Sc4InN5 (scandium indium nitride) in Immm
functional: DFT-PBEsol
hole effective mass (harmonic mean over directions): 0.465 m_e
VRH shear modulus G: 142.3 GPa
VRH Young's modulus: 346.8 GPa
Poisson's ratio νH in the Hill approximation: 0.219
longitudinal wave speed cL in a polycrystal: 8.638 km/s
vt (polycrystal): 5.183 km/s

LiCuGa2Se4 in I-42m
functional: DFT-PBEsol
hole effective mass (harmonic mean over directions): 0.304 m_e
VRH shear modulus G: 23.59 GPa
VRH Young's modulus: 61.92 GPa
C11: 74.87 GPa
C12: 46.85 GPa

Cd3PBr2Cl in Pm
functional: TASK
hole effective mass (harmonic mean over directions): 0.422 m_e

KNaCu2Se2 (potassium sodium copper selenide) in P-3m1
functional: DFT-r2SCAN
hole effective mass (harmonic mean over directions): 0.205 m_e

Rb3ClI2 in P-3m1
functional: DFT-r2SCAN
hole effective mass (harmonic mean over directions): 1.506 m_e

Cd4ZnSeTe4 in I-4m2
functional: PBEsol+D3(BJ)
hole effective mass (harmonic mean over directions): 0.151 m_e

Li8PoTe3 in Pm-3m
functional: DFT-r2SCAN
hole effective mass (harmonic mean over directions): 0.470 m_e
highest zone-center phonon frequency of the computed cell: 396.7 1/cm
ΔH_mix relative to Li2Po (Fm-3m) and Li2Te (Fm-3m): 1.633 meV/atom

ZnSnAsSb in I212121
functional: DFT-HSE06
remark: doubtful: the gap is so narrow that the bands may be inverted
hole effective mass (harmonic mean over directions): 0.054 m_e